Computed values

When an extra Ni atom in amorphous Al2O3 (charge +3, Fermi level at mid-gap, mean over cells' lowest sites) is calculated with PBEsol on r2SCAN geometries (remark: not checked against measurements; a learned potential made the glass; charge or spin leaves the guest in some cells; the glass settled further in some cells; this method may prefer other sites), the solution energy relative to bulk Ni is 4.56 eV and the E_sol vs. isolated Ni atom is -0.90 eV.
When one Xe atom in SiOCN (amorphous, 11 at% H, model formula Si₄₀O₄₀N₁₈C₁₀H₁₄) (at the minimum-energy site of one simulation cell, centre 2.91 Å from the closest atom of the guest-free glass, closest contact Xe···H = 2.91 Å) is calculated with r2SCAN on r2SCAN+rVV10 geometries (remark: not checked against measurements; the glass is a bond-switching model), the gas insertion energy E_ins (w.r.t. the free gas, negative for binding) is -0.03 eV.